DFT results

ordered Ba$_{0.25}$Sr$_{0.75}$O$_2$ in Imm2, No. 44 by HSE06 (remark: doubtful: the cell and its end members may not have kept one structure) → alloy formation enthalpy from the Cmcm parent compounds SrO$_2$ and BaO$_2$ 14.57 meV per atom
BaSrO4 in Amm2 by r2SCAN (remark: doubtful: the cell and its end members may not have kept one structure) → alloy formation enthalpy from the Cmcm parent compounds SrO$_2$ and BaO$_2$ 31.92 meV per atom